First-principles data

| crystal | theory | minimum direct gap minus fundamental gap (G0W0 on HSE06) [eV] |
|---|---|---|
| chalcopyrite BeSiAs2 | G₀W₀@HSE06 | 0.02 |